{"compound": "intermetallic ThMg₁₆Al₁₂", "space_group": "No. 217", "method": "DFT-r2SCAN", "magnetization M [μB/atom]": 0.00}
{"compound": "Ta4FeP", "space_group": "P4/nbm", "method": "DFT-r2SCAN", "magnetization M [μB/atom]": 0.00}
{"compound": "CrSeBr", "space_group": "F-43m", "method": "DFT-PBE", "magnetization M [μB/atom]": 0.00}
{"compound": "LiPdCuAu", "space_group": "P4/nmm", "method": "DFT-r2SCAN", "magnetization M [μB/atom]": 0.00}